rhombohedral Ru5Al2 (R-3m, no. 166) by PBEsol (remark: without LO-TO splitting) => top optical phonon 341 cm⁻¹
trigonal MgCdSTe (P3m1, no. 156), uniaxially strained by +0.5% along [0001] by HSEsol (remark: without LO-TO splitting) => top optical phonon 351 cm⁻¹
rhombohedral ordered ZnS0.8Te0.2 (R3m, no. 160), at a pressure of 3 GPa by PBEsol (remark: without LO-TO splitting) => top optical phonon 355 cm⁻¹
hexagonal Rb2Ga2SiGe (P-6m2, no. 187), +1% equibiaxial strain in (0001) by MACE-MPA-0 (machine-learned potential) (remark: without LO-TO splitting) => top optical phonon 274 cm⁻¹